Within ωB97M-V//ωB97X-D3(BJ), gaseous AgS⁺ (triplet, cation of: silver monosulfide) (remark: the singlet is spin-contaminated, so the true gap is probably about twice this) is found to have a ΔE(triplet → singlet) excluding zero-point energy of 0.47 eV.
Within ωB97M-V//r2SCAN+rVV10, the reaction [C4H12NSi]* + Mo(cht)(CO)3 → [C4H12NSi]Mo(cht)(CO)2* + CO (Mo(cht)(CO)3 = tricarbonyl(cycloheptatriene)molybdenum) at a full inhibitor layer of bis(dimethylamino)dimethylsilane (bound by SiMe2(NMe2)2 + H* → SiC4H12N* + C2H7N; 2.1 per nm²), less one molecule per cell, on amorphous SiO2 with 4.1 OH per nm² (1.45 nm² cell) (remark: not checked against measurements; a lower path may exist; from a constrained structure, not a true saddle; one patch of a glass that a learned potential made; the constraint may raise the top; the reference layer relaxed to a lower form; the slab has a lower form) is found to have an ETS − E(separated reactants) of 0.99 eV and an activation barrier relative to the adsorbed state of 1.88 eV.
the reaction CH3N(CH2)CH2CN(CH3)CH3* → CH3N(CH)CH2CN(CH3)CH3* + H* on Co(0001) was studied in optB88-vdW//rev-vdW-DF2 (remark: not checked against measurements), where its ΔE of reaction with adsorbates at infinite separation equals -0.09 eV.
Within transition-state theory on optB88-vdW//r2SCAN+rVV10, the reaction O-H* + Hf(OtBu)4 → O-Hf(OtBu)3* + tBuOH (Hf(OtBu)4 = tetrakis(tert-butoxo)hafnium) at a full inhibitor layer of aniline (bound by aniline + OH* → C6H6N* + H2O; 4.2 per nm²) on amorphous HfO2 with 6.7 OH per nm² (1.19 nm² cell, gas at 10 Pa) (remark: not checked against measurements; a surface atom is drawn up, over an unknown barrier; an unconfirmed saddle; crowded by its periodic images; one patch of a glass that a learned potential made; with estimated vibrations) is found to have an activation energy of the reaction from the adsorbed state, from the local Arrhenius slope at 250 °C of 2.17 eV and a decadic logarithm of the rate coefficient in s⁻¹ for reaction out of the adsorbed state at 250 °C of -12.1.
Within rev-vdW-DF2, CNH2* → CNH* + H* on Ru(0001) (remark: this method missed its lab check) is found to have an activation energy from the adsorbed reactant of 1.20 eV.
The reaction In* + 3 F* + 3 SiCl4(g) → In vacancy + InCl3(g) + 3 SiFCl3(g) at a top In atom (originally bonded to 3 O and 3 F) on fluorinated bixbyite In2O3(111), with 3.4 F per nm² (1.78 nm² cell) was studied in ωB97M-V//r2SCAN+rVV10 (remark: r2SCAN+rVV10 missed its lab check on which materials etch), where its ΔE_rxn per atom removed (overall reaction) equals 3.19 eV.
Within RPBE, a single W adatom on a (1×1) Ta bilayer on W(110) (remark: the same calculation in r2SCAN+rVV10 missed its lab check on metal adatoms; the added element's arrangement is assumed) is found to have an Eb of the adatom relative to the free atom (negative = bound) of -5.666 eV.
The band of the bend of OH bonded to Ge (4 modes per cell) at the reacting site before the step O-H* + SiMe3(NMe2) → O-SiMe3* + HNMe2 on Ge(100)-(2×1) with coadsorbed OH and H (one pair per dimer, all OH along one edge of the dimer row) (cell area 1.3 nm²) was studied in rev-vdW-DF2 (remark: not checked against measurements), where its IR intensity per cell from the dynamic dipole normal to the surface equals 130 km/mol.
Within r2SCAN on HSE06 geometries, Zr_i in diamond cubic silicon (charge 0, spin 1, about C3v symmetry, nucleus: Si with 4 Si at 2.31 to 2.49 Å and 1 Zr at 2.48 Å, 2.48 Å from the atom with the most spin) (remark: the ground state is unsure; not fully relaxed; the isotropic part lacks core polarization) is found to have a Fermi-contact hyperfine coupling a for silicon-29 of 12.3 MHz and an axial component b of the ²⁹Si hyperfine tensor (A∥ = a + 2b) of -0.39 MHz.
Within r2SCAN+rVV10//rev-vdW-DF2, the sublimation Ta2Cl10(s) → Ta2Cl10(g) (molecular crystal, space group C2/m, 3 formula units per primitive cell) (remark: the same calculation in rev-vdW-DF2 missed its lab check on differences between like compounds) is found to have a ΔE_sub (static, no vibrations) of 120.0 kJ/mol and an enthalpy change on sublimation at 298 K of 114.8 kJ/mol.
The reaction BH3(g) → BH2* + H* (dissociative adsorption) at the two atoms of one dimer (bare Si and bare Si) on clean Si(001)-2×1, with one Ga atom just under the site (2.36 nm² cell) was studied in rev-vdW-DF2//r2SCAN+rVV10 (remark: r2SCAN+rVV10 missed its lab check on barriers), where its Ea from the adsorbed state equals 0.10 eV, its saddle-point energy relative to the separated reactants equals -1.85 eV and its energy barrier of the reverse step equals 0.02 eV.
Within r2SCAN+rVV10, the reaction Si-N + HF → Si-F + H-N of one molecule with one Si-N bond in hydrogenated amorphous silicon carbonitride (SiCN:H) with 39% H (modelled as Si36N22C28H54) (at one 1.77 Å bond picked as typical, with the attacked Si bonded to 1 N and 3 C, and the leaving N to 3 Si at angles of 113° and 119° to the bond) (remark: not checked against measurements; the glass is a bond-switching model) is found to have an energy of the molecular precursor state relative to the gas-phase molecule plus the empty glass of -0.61 eV.
An O atom (bonded to 3 In and 1 Zn at 2.03 to 2.24 Å) in InGaZnO4 in the amorphous state (pristine structure from quench run 5) was studied in HSE06 on r2SCAN geometries (remark: such values missed their lab check; a learned potential made the glass), where its ¹⁷O quadrupole coupling C_Q (eQV_zz/h) equals 2.98 MHz.
Within optB88-vdW//rev-vdW-DF2, Pd5Al [#62] (remark: counts from a falsely ferromagnetic state of an element) is found to have an enthalpy of formation of -0.46 eV/atom.
Within rev-vdW-DF2, Ta(NH3)Cl4 adsorbed on the nitrogen-terminated (10-11) face of epsilon-phase TaN (remark: this method missed its lab check; some starts fell apart, so it may be short-lived) is found to have a ΔEf [Ta(s), HCl(g), NH3(g), H2(g) reference] of -8.23 eV.
Within r2SCAN+rVV10, the reaction SiH2* → SiH* + H* (decomposition of an adsorbed fragment; the group's H moves to a surface Si atom that is two bonds from its site) bridging the two atoms of one dimer (Si and Si) on otherwise clean 2×1 surface of fully strained Si0.5Ge0.5(001) on Si, in-plane strain −2.0% (2.36 nm² surface cell) (remark: one random arrangement of the alloy) is found to have a TS distance between the H and Si atoms that become bonded of 1.72 angstrom, a transition-state interatomic distance of the Si–H bond broken in the reaction of 1.79 angstrom and a minimum possible magnitude of the imaginary frequency at the saddle point of 282 cm-1.
Within HSE06-D3//r2SCAN+rVV10, MgCp2 adsorbed on AlN(0001), with NH2 on three in four of the top Al atoms and NH3 on the rest (1.00 intact molecules per nm²) (remark: not checked against measurements; the slab has an unscreened polarization field) is found to have a ΔE_ads (negative means binding) of -0.55 eV.
a near-interface O vacancy in Al2O3/4H-SiC(0001) (0.5 Å into the amorphous Al2O3 from interface 2, the C face, (000-1), of 4H-SiC against Al2O3, at a site bonded to 1 Al + 1 C) was studied in DFT-r2SCAN (remark: one site in one model; includes a wider rearrangement of the stack; the carrier is trapped on other atoms nearby; not converged with the cell's size; the same calculation in HSE06 missed its lab check), where its effective Hubbard correlation energy U of the defect at charge 0 equals 1.49 eV and its effective Hubbard correlation energy U of the defect at charge -1 equals -0.42 eV.
Ge-alloyed polar Pca2₁ Hf0.25Zr0.75O2 with Ge on 6.25% of cation sites (fully relaxed Zr23Hf7Ge2O64 supercell, one special quasi-random structure) was studied in r2SCAN+rVV10 (remark: not checked against measurements), where its calculated Eg (counting any defect levels) equals 4.34 eV.
Ce-alloyed polar Pca2₁ ZrO2 with Ce on 6.25% of cation sites (uniform cation-plane-crossing switching path through Pbcm (oxygen crosses), (111) film, ε_biax = +2%, one quasirandom Zr30Ce2O64 cell) was studied in DFT-PBEsol (remark: the same calculation in r2SCAN+rVV10 missed its lab check; real films switch at far lower fields), where its intrinsic coercive field from the maximum slope of the switching path, forward equals 14.6 MV/cm and its Ec,int from the path's maximum slope, backward direction equals 14.8 MV/cm.
An ordered monolayer of the thiol C11H24S (R-SH → RS* + ½ H2, R = undecyl) on clean Au(111) (molecules packed at 5.49 per nm², 2 to a cell) was studied in rev-vdW-DF2 (remark: not checked against measurements; without the herringbone reconstruction), where its work function of the bare surface equals 5.47 eV.
Within B2GP-PLYP-D3(BJ)//ωB97X-D3(BJ), the gas-phase dissociative ionization e⁻ + ZnMe(OCH2CF3) → Zn(OCH2CF3) + CH3⁺ + 2 e⁻ (remark: not checked against measurements) is found to have a minimum energy thermochemically required for the reaction at 0 K of 12.93 eV.
Within r2SCAN with a full core hole, an O atom (of a hydroxyl; neighbours Zn at 2.08 Å (which has 4 O), In at 2.17 Å (5 O), In at 2.31 Å (5 O); H at 1.009 Å; 1.01 Å from the defect) at interstitial H (charge +1; as a hydroxyl; nearest metals Zn at 2.4 Å, In at 2.5 Å, In at 2.6 Å, In at 2.7 Å and In at 2.7 Å) in In-Ga-Zn oxide (amorphous, 4:1:1 metal atomic ratio) (1 eV smearing, energy calibration from the experimental ZnO peak position) (remark: not checked against measurements; a learned potential made the glass) is found to have an O K-edge σ_abs at peak 1 of 2 of 0.59 Mb and an oxygen K-edge photoabsorption cross section at peak 2 of 2 of 1.53 Mb.
Within r2SCAN-D4//ωB97X-D3(BJ), the gas-phase EI fragmentation pathway Mg(SiH3)Cl + e⁻ → Mg(SiH3) + Cl⁺ + 2e⁻ (remark: not checked against measurements) is found to have a minimum energy thermochemically required for the reaction at 0 K of 17.82 eV.